We ran r2SCAN+rVV10 on C13H16N2O5 [P-1] and found that its 2p-projected electron count per C site in the occupied bands is 2.7, its centre of gravity of the occupied C 2p states with respect to the top of the valence band is -4.75 eV, its 1s-projected electron count per H site in the occupied bands is 0.7, its centre of gravity of the occupied H 1s states with respect to the top of the valence band is -4.98 eV, its 2p-projected electron count per O site in the occupied bands is 4.4 and its centre of gravity of the occupied O 2p states with respect to the top of the valence band is -3.71 eV.
We ran r2SCAN on WPd8 [I4/mmm] and found that its calculated fundamental gap including spin–orbit effects is 0.00 eV.
We ran r2SCAN on HfGaAl [Cmmm] and found that its mean imaginary dielectric constant ε₂ due to interband transitions at wavelengths of 800 to 2500 nm is 34.
We ran r2SCAN on the 119Sn Mössbauer resonance in Ni2CuSn [Pmmn] and found that its tin isomer shift referenced to SnO2 or CaSnO3 is 1.32 mm/s, its tin quadrupole splitting Δ is -0.18 mm/s, its zz component of the Sn electric-field-gradient tensor in its principal axis system is 2.22 ×10²¹ V/m² and its Sn quadrupolar asymmetry parameter η_Q is 0.13.